At the r²SCAN+U level, triclinic sodium silver manganese chloride Na2AgMnCl6 (space group #1) shows a nearest neighbours (Mn–Cl) of 2.41 Å, a nearest neighbours (Ag–Cl) of 2.57 Å and a nearest neighbours (Na–Cl) of 2.75 Å.
According to r²SCAN, ScRuGa (space group Imma) has a nearest neighbours (Ru–Ga) of 2.56 Å and a nearest neighbours (Sc–Ru) of 2.84 Å.